We ran GGA-PBEsol on calcite-type SrCO3 (R-3c, No. 167) and found that its calculated band-gap energy is 4.69 eV.
We ran r2SCAN+D3(BJ)-ATM on In5PAs4 (I-4, No. 82) and found that its calculated direct gap Eg,dir is 0.332 eV.
We ran PET-OMAD-S (machine-learned potential) on a 2D form of WPCl and found that its lowest optical-branch frequency at the BZ center (negative for an imaginary mode) is 203.1 cm^-1.
We ran r²SCAN on MnMgSb2 (P4/nmm, No. 129) and found that its electronic density of states near the Fermi level (within about 0.2 eV) is 0.383 states/eV per atom and its largest atomic spin magnetic moment is 3.705 μ_B.